- a-GaZnO (Ga:Zn = 1:2), Zn atom (neighbours O at 1.93, 1.98 and 2.02 Å; H at 1.69 Å; nearest metal Zn at 2.86 Å; 1.69 Å from the defect) at an O vacancy holding one H (charge 0; as H on metal; the missing O was bonded to 1 Ga and 2 Zn; nearest metals Zn at 1.2 Å, Ga at 1.7 Å, Zn at 2.5 Å, Zn at 3.3 Å and Ga at 3.4 Å): HSE06 on r2SCAN geometries (remark: not checked against measurements; a learned potential made the glass; it may ionize in a larger cell; the isotropic part lacks core polarization; this form is never the stable one in HSE06) isotropic ⁶⁷Zn hyperfine coupling 78.0 MHz, principal ⁶⁷Zn hyperfine value (smallest in size) 71.0 MHz, principal ⁶⁷Zn hyperfine value (middle in size) 72.9 MHz, principal ⁶⁷Zn hyperfine value (largest in size) 90.1 MHz